Computed values

compound; case; method; remark; result
amorphous In-Ga-Zn-O (In:Ga:Zn = 3:1:2); random atom, defectless; HSE06 ΔSCF on r2SCAN geometries; "not checked against measurements; a learned potential made the glass"; "O 1s XPS binding-energy shift from the element's mean in the defect-free film (56-site average) -0.06 eV; lowest O 1s core-level shift among 56 sites, relative to the mean O 1s binding energy of the defect-free film -0.82 eV; highest of 56 site-resolved oxygen 1s binding-energy shifts, with the oxygen mean in the defect-free film taken as zero 0.90 eV; 1σ scatter in ΔEB(O 1s) over 56 sites 0.38 eV; O 1s core-level shift (CLS) from the mean O 1s binding energy of the defect-free film, averaged over the 3 sites with 2 In and 1 Ga nearest neighbours -0.07 eV; average O 1s binding energy shift of the 4 O atoms coordinated by 2 In, 1 Ga and 1 Zn, with respect to the O average in the defect-free film 0.05 eV"
amorphous InGaZnO4 of low density (5.24 g/cm³); O atom (of those within 4 Å) whose 1s level changes most at an O vacancy holding one H (charge +1); r2SCAN ΔSCF; "not checked against measurements; a learned potential made the glass; without the cell's charged background, about 0.2 eV higher per unit of positive charge; some sites aren't minima in HSE06; some sites include a lasting rearrangement of the glass"; "O 1s XPS binding-energy shift from the element's mean in the defect-free film (24-site average) 0.22 eV; lowest O 1s core-level shift among 24 sites, relative to the mean O 1s binding energy of the defect-free film -0.87 eV; highest of 24 site-resolved oxygen 1s binding-energy shifts, with the oxygen mean in the defect-free film taken as zero 1.01 eV; O 1s core-level shift (CLS) from the mean O 1s binding energy of the defect-free film, averaged over the 5 sites with 1 Ga and 2 Zn nearest neighbours 0.28 eV; average O 1s binding energy shift of the 6 O atoms coordinated by 1 In, 1 Ga and 1 Zn, with respect to the O average in the defect-free film 0.23 eV"
hydroxylated α-cristobalite SiO2(101) (single silanols, 4.9 OH/nm²); "O atom (in HHfI2O; bonded to H and Hf; accepting an H bond from O) of the adsorbed product of the step O-HfI3* + H2O → O-HfI2(OH)* + HI (earlier: HfI4 binds at O-H and loses I as HI), adsorption density 0.61 nm⁻²"; PBEsol ΔSCF on r2SCAN+rVV10 geometries; "not checked against measurements; the product may have lower forms"; XPS chemical shift of O 1s vs. O bonded to 2 H in H2O(g) -2.03 eV
SiO2/Si(001) stack (structure 2); "O atom (bonded to 2 Si at 1.62 to 1.64 Å with an angle of 138°; 2.7 Å from the defect's centre; 0.5 Å into the Si from the interface) at interstitial H (charge +1; 2.5 Å into the Si from the interface) in a stack"; r2SCAN ΔSCF on HSE06 geometries; "atoms' shifts narrowly missed their lab check; one small model of the interface; includes this model's interface dipole"; O 1s XPS peak shift toward higher binding energy from the average position inside the amorphous SiO2 before the defect is introduced -0.65 eV
orthorhombic Hf0.5Zr0.5O2(100) on amorphous SiO2; "O atom (bonded to 1 Si at 1.61 Å and 1 Hf at 2.12 Å with an angle of 126°; 0.7 Å into the amorphous SiO2 from the interface) in a stack"; HSE06 ΔSCF; "atoms' shifts narrowly missed their lab check; one small model of the interface; the alloy is an ordered stand-in; includes this model's interface dipole"; shift in oxygen 1s binding energy from the average for atoms inside the orthorhombic-phase Hf0.5Zr0.5O2 -0.32 eV
amorphous In-Zn oxide (In:Zn = 5:1); "O atom (of a hydroxyl; neighbours In at 2.19 Å (which has 5 O), In at 2.24 Å (6 O), In at 2.32 Å (3 O); H at 1.008 Å; 1.01 Å from the defect) at interstitial H (charge -1; as a hydroxyl; nearest metals In at 2.4 Å, In at 2.6 Å, In at 2.6 Å, In at 2.9 Å and In at 3.0 Å)"; HSE06 ΔSCF on r2SCAN geometries; "a learned potential made the glass; it may ionize in a larger cell; metals trap two of the electrons, and in HSE06 such forms are almost never as stable as charge +1; includes a lasting rearrangement of the glass; without the cell's charged background, about 0.2 eV higher per unit of positive charge"; ΔBE(O 1s) relative to the O mean in the defect-free film 1.38 eV
a-HfO2/a-InGa3Zn2O8 stack; "O atom (bonded to 1 Ga at 1.82 Å and 2 Zn at 1.84 to 1.94 Å; 1.3 Å into the amorphous InGa3Zn2O8 from the interface) in a stack"; PBEsol ΔSCF on HSE06 geometries; "atoms' shifts narrowly missed their lab check; one small model of the interface"; "core-level shift (CLS) of O 1s from its mean binding energy at interior sites of the amorphous InGa3Zn2O8 -0.88 eV; initial-state component of the oxygen 1s chemical shift from the mean peak position inside the amorphous InGa3Zn2O8 -1.02 eV; screening contribution to the O 1s binding energy shift relative to the average in the amorphous InGa3Zn2O8 interior 0.14 eV"
amorphous In-Ga-Zn-O (In:Ga:Zn = 2:2:1); "O atom (of a hydroxyl; neighbours In at 2.09 Å (which has 5 O), In at 2.28 Å (6 O); H at 0.977 Å; 0.98 Å from the defect) at interstitial H (charge +1; as a hydroxyl; nearest metals In at 2.4 Å, In at 2.6 Å, Ga at 2.7 Å, In at 3.1 Å and In at 3.3 Å)"; r2SCAN ΔSCF; "a learned potential made the glass; includes a lasting rearrangement of the glass; without the cell's charged background, about 0.2 eV higher per unit of positive charge"; ΔBE(O 1s) relative to the O mean in the defect-free film 0.99 eV
amorphous In-Ga-Zn-O (In:Ga:Zn = 10:1:1); "O atom (of a hydroxyl; neighbours In at 2.24 Å (which has 6 O), In at 2.40 Å (6 O), In at 2.44 Å (6 O); H at 0.967 Å; 0.97 Å from the defect) at an O vacancy holding two H (charge +2; as one H on metal and a hydroxyl; the missing O was bonded to 4 In; nearest metals In at 2.1 Å, In at 2.2 Å, In at 2.3 Å, In at 2.3 Å and In at 3.4 Å)"; HSE06 ΔSCF on r2SCAN geometries; "a learned potential made the glass; without the cell's charged background, about 0.2 eV higher per unit of positive charge"; ΔBE(O 1s) relative to the O mean in the defect-free film 1.66 eV
pristine TiN(100); "O atom (in C2F3O2; bonded to C, and to Ti of the surface; one of 2 alike) of reacted CF3COOH (split into C2F3O2 (on Ti) and H (on N)), adsorption density 0.86 nm⁻²"; r2SCAN ΔSCF on r2SCAN+rVV10 geometries; "not checked against measurements; other products may be lower"; "O 1s XPS chemical shift referenced to O bonded to C in the free CF3COOH molecule after addition of the adsorbate-free surface's work function -4.44 eV; O 1s BE shift, initial-state part (adsorbate-free surface WF added, reference: O bonded to C in gas-phase CF3COOH) -0.98 eV; final-state term of ΔBE(O 1s) vs. O bonded to C in gas-phase CF3COOH, after adding the work function Φ of the adsorbate-free surface -3.46 eV"
hydroxylated MgO(111) (13.1 bridging OH/nm²); "O atom (in HMgO; bonded to H and Mg) of the adsorbed product of the step O-Mg(C5H5)* + H2O → O-Mg(OH)* + CpH (earlier: MgCp2 binds at O-H and loses Cp as CpH), adsorption density 1.09 nm⁻²"; HSE06 ΔSCF on r2SCAN+rVV10 geometries; "not checked against measurements; the product may have lower forms"; XPS chemical shift of O 1s vs. O bonded to 2 H in H2O(g) -6.37 eV
amorphous In-Ga-Zn-O (In:Ga:Zn = 5:1:6); "O atom (neighbours Zn at 1.88 Å (which has 4 O), In at 2.02 Å (5 O), In at 2.12 Å (6 O); 3.77 Å from the defect) at an O vacancy holding one H (charge +1; as H on metal; the missing O was bonded to 1 In, 1 Ga and 2 Zn; nearest metals Zn at 1.9 Å, In at 2.0 Å, Ga at 2.9 Å, Zn at 3.5 Å and Zn at 3.6 Å)"; r2SCAN ΔSCF; "not checked against measurements; a learned potential made the glass; includes a lasting rearrangement of the glass; without the cell's charged background, about 0.2 eV higher per unit of positive charge"; ΔBE(O 1s) relative to the O mean in the defect-free film -0.67 eV